Calculated properties

We ran r²SCAN on In2Eu4N (101) [I41/amd, tetragonal] and found that its surface energy is 0.71 J/m². When IrGe32Si31 (211) [P-43m, cubic] is calculated with r²SCAN, the surface energy is 1.31 J/m². We ran r²SCAN on the (210) surface of Ta5W3 [P4/mmm] and found that its surface energy is 3.24 J/m². We ran r2SCAN+rVV10 on the (201) surface of SnIBr [Pnma] and found that its surface energy is 0.19 J/m². We ran r²SCAN on EuH (111) [Fm-3m, cubic] and found that its surface energy is 0.65 J/m². When Te2O5 (101) [P21, monoclinic] is calculated with r²SCAN, the surface energy is 0.69 J/m². We ran r²SCAN on Mn3TeO6 (11-20) [R-3, rhombohedral] and found that its surface energy is 0.78 J/m². When AlSc3C4 (110) [Immm, orthorhombic] is calculated with r²SCAN, the surface energy is 1.65 J/m².